{"compound": "amorphous InGaZnO4 (cooled at 270 K/ps)", "system": "O atom (neighbours Zn at 1.90 Å (which has 5 O), Zn at 1.95 Å (4 O), Ga at 2.03 Å (6 O), In at 2.14 Å (6 O); 2.55 Å from the defect) at interstitial H (charge -1; as H on metal; nearest metals In at 1.8 Å, Zn at 2.0 Å, Zn at 2.5 Å, Ga at 3.2 Å and Zn at 3.2 Å)", "method": "LAK on r2SCAN geometries", "remark": "such values missed their lab check; a learned potential made the glass; usually not the lowest form at this charge; includes a lasting rearrangement of the glass", "C_Q(¹⁷O) [MHz]": -2.65, "EFG tensor asymmetry": 0.38}